Calculated properties

- CaZnGe (P6_3/mmc, No. 194): HSE06 + SOC intrinsic a-axis thermopower at 300 K 5 uV/K, intrinsic a-axis thermopower at 600 K 10 uV/K
- BaHf2O5 (C2/m, No. 12), La_Ba center, site 4i at 0.15 0 0.5, in the growth that favours it most: r²SCAN with HSE06 band edges (remark: further charges may be stable) formation energy in the +1 charge state with the Fermi level at the valence band maximum -4.05 eV
- AlPSe4 (P-42c, No. 112), electrons in the conduction band: HSE06 + SOC Seebeck coefficient α for a doping density of 1e+18/cm³ at 900 K -615 uV/K, Seebeck coefficient α for a doping density of 1e+19/cm³ at 900 K -417 uV/K, Seebeck coefficient α for a doping density of 1e+20/cm³ at 900 K -226 uV/K, Seebeck coefficient α for a doping density of 1e+21/cm³ at 900 K -73 uV/K
- CrMnCuAu (I-4m2, No. 119), 197Au Mössbauer effect: r²SCAN nuclear quadrupole splitting of Au -0.36 mm/s, principal EFG component V_zz at the Au site -3.40 ×10²¹ V/m², Au quadrupolar asymmetry parameter η_Q 0.00
- M'-LuTaO4 (P2/c), W on Ta's site: r²SCAN with HSE06 band edges zero-phonon line for hole capture in charge state 0 3.96 eV, d_FC (hole capture, initial charge state 0) 0.86 eV, average vibrational quantum for hole capture by a center of charge 0 82 meV, peak emission energy E_em for hole capture at charge 0 (if radiative) 3.10 eV, emission FWHM at 300 K for hole capture in charge state 0 0.65 eV
- baddeleyite-type HfO2, C_O-Ba_Hf: HSE (remark: the host may rearrange around Ba_Hf–C_O(+6); Ba_Hf–C_O(+6) may not be converged) metastable ε(6+/5+) − E_v 0.61 eV, metastable E_c − ε(6+/5+) 5.12 eV
- Ca2MnIr2 (C2/c, No. 15): r²SCAN + SOC calcium orbital moment m_orb for the [1 0 0.47] spin direction -0.006 Bohr magnetons, manganese orbital moment m_orb for the [1 0 0.47] spin direction 0.060 Bohr magnetons, iridium orbital moment m_orb for the [1 0 0.47] spin direction 0.036 Bohr magnetons, calcium orbital moment m_orb for the [−0.15 0 1] spin direction -0.004 Bohr magnetons, manganese orbital moment m_orb for the [−0.15 0 1] spin direction 0.030 Bohr magnetons, iridium orbital moment m_orb for the [−0.15 0 1] spin direction 0.057 Bohr magnetons
- HfSnO4 (Cmmm, No. 65), Al_Hf center, in the growth that favours it most: r²SCAN with HSE06 band edges (remark: further charges may be stable) formation energy (E_F = E_g/2) 1.13 eV
- InIrO4 (I4_1md, No. 109): r²SCAN magnitude of the Ir quadrupole coupling constant 669 MHz, highest ν_NQR(Ir) 337 MHz
- LiAlB14 (Imma, No. 74), at 600 K: r²SCAN κ_L 3.4 W/mK, lattice thermal conductivity κ_l in the absence of isotopic disorder 3.6 W/mK, lattice thermal conductivity at a grain size of 100 nm 3.3 W/mK, lattice thermal diffusivity (D_lat) 0.77 mm²/s, anharmonic phonon line width in % of frequency (heat-capacity-weighted average) 7.2
- brannerite CdV2O6, Si_V center, in the growth that favours it most: r²SCAN with HSE06 band edges formation energy in the +2 charge state with the Fermi level at the valence band maximum 0.42 eV, formation energy in the 0 charge state with the Fermi level at the valence band maximum 2.68 eV, formation energy in the -1 charge state with the Fermi level at the valence band maximum 3.98 eV
- half-Heusler ErNiSb (F-43m, No. 216): r²SCAN conduction-band polaron mass 0.71 m0
- K3OsN3 (Cmcm, No. 63): r²SCAN principal EFG component V_zz at the Os site 63.8 ×10²¹ V/m², Os quadrupolar asymmetry parameter η_Q 0.17, magnitude of the Os quadrupole coupling constant 1327 MHz, highest ν_NQR(Os) 667 MHz
- TlHg2InBr8 (P-1, No. 2): r²SCAN+rVV10 principal EFG component V_zz at the Hg site -33.3 ×10²¹ V/m², Hg quadrupolar asymmetry parameter η_Q 0.56, magnitude of the Hg quadrupole coupling constant 312 MHz, highest ν_NQR(Hg) 164 MHz
- BaF4 (R-3m): r²SCAN shifted to the HSE06 gap RI at 589 nm 2.26, constringence 4.5
- amorphous S55.4Te22.6Sb13Ge9: HSE (remark: a learned potential made the glass) computed E_g (without band tails) 2.117 eV
- MgIrCl6 (C2, No. 5): r²SCAN+rVV10 principal EFG component V_zz at the Ir site 5.45 ×10²¹ V/m², Ir quadrupolar asymmetry parameter η_Q 0.29
- Ti2Mn2Fe2GeSi (P-4m2, No. 115): r²SCAN + SOC m_orb(Mn) for M ∥ c 0.021 Bohr magnetons, m_orb(Fe) for M ∥ c 0.051 Bohr magnetons, m_L(Mn) with spins along the a direction 0.021 Bohr magnetons, m_L(Fe) with spins along the a direction 0.051 Bohr magnetons
- wurtzite ZnO (P63mc), Ga on Zn's site, in the growth that favours it most: r²SCAN with HSE06 band edges (remark: further charges may be stable) formation energy in the 0 charge state with the Fermi level at the valence band maximum -0.08 eV
- Rb3Hg2F7 (I4/mmm): r²SCAN principal EFG component V_zz at the Hg site -6.60 ×10²¹ V/m², Hg quadrupolar asymmetry parameter η_Q 0.00, magnitude of the Hg quadrupole coupling constant 61.7 MHz, highest ν_NQR(Hg) 30.9 MHz
- Ti8C5 (R-3m, No. 166): r²SCAN N(E_F) 0.51 per eV per atom, unenhanced Sommerfeld coefficient γ 15.7 mJ/(mol K²)
- Ti2NbIn2 (C2/m, No. 12): r²SCAN + SOC anisotropy constant K 0.14 MJ/m³, MCA energy 0.042 meV per magnetic atom
- KNiCoF6 (C2, No. 5): r²SCAN+U shifted to the HSE06 gap optical absorption edge at 1 μm⁻¹ (direct transitions only) 3.11 eV, computed offset of the absorption onset above the band gap 0.02 eV, optical absorption edge at 10 μm⁻¹ (direct transitions only) 3.30 eV, direct optical absorption coefficient α at λ = 589 nm 0.00 per μm, ideal solar conversion efficiency of a 0.5 micron thick PV cell without phonon-assisted absorption 2.7 %
- monolayer BiOBr on Ti3C2Cl2: r²SCAN+rVV10 with HSE06 band edges (remark: this method failed a lab check: a barrier's change between two contacts, against spectra) E_c − E_F at the interface -0.222 eV
- tetragonal TaAs(001)/chalcopyrite AgAlTe2(110) stack: r²SCAN+rVV10 (remark: this method failed a lab check: work of separation) ideal work of separation 0.28 J m-2
- CsTl2HgBr6 (Cm, No. 8): r²SCAN+rVV10 principal EFG component V_zz at the Hg site -20.8 ×10²¹ V/m², Hg quadrupolar asymmetry parameter η_Q 0.01, magnitude of the Hg quadrupole coupling constant 195 MHz, highest ν_NQR(Hg) 97.4 MHz
- CuGaTeSe (Cc, No. 9): r²SCAN+rVV10 and r²SCAN polaron effective mass m_p* (holes) 0.35 m0
- Hf2MnFe (P4/mmm, No. 123): r²SCAN + SOC m_orb(Hf) for M ∥ c -0.061 Bohr magnetons, m_L(Hf) with spins along the a direction -0.064 Bohr magnetons
- schafarzikite-type ZnSb2O4, Al_Zn center, in the growth that favours it most: r²SCAN with HSE06 band edges (remark: further charges may be stable) formation energy (E_F = E_g/2) 0.00 eV
- CaAuIn4 (Cmcm, No. 63), 197Au Mössbauer effect: r²SCAN nuclear quadrupole splitting of Au 0.38 mm/s, principal EFG component V_zz at the Au site 3.50 ×10²¹ V/m², Au quadrupolar asymmetry parameter η_Q 0.36
- rodolicoite (FePO4), at 300 K: r²SCAN+U single-grain lattice thermal conductivity κ_l (a axis, 100 nm grain) 1.7 W/mK, b-axis lattice thermal conductivity of a single 100 nm grain 1.7 W/mK, intragrain lattice thermal conductivity along c for a grain size of 100 nm 3.0 W/mK
- BaCaAg (I4mm, No. 107): r²SCAN resistivity × MFP, worst axis 32.1 ×10⁻¹⁶ Ω m², spin polarization of the current -8 %